First-principles data

Hf0.5Zr0.5O2 in the monoclinic P21/c phase, Sc substituting on 6.25% of cation sites and Cl on 3.12% of anion sites, zero stress, one Hf15Zr15Sc2O62Cl2 special quasirandom structure (SQS) by r2SCAN+rVV10 => ECN(Sc) 6.0, mean bond length around Sc 2.141 Å, ECN(Hf) 6.7, mean bond length around Hf 2.132 Å, ECN(Zr) 6.6, mean bond length around Zr 2.146 Å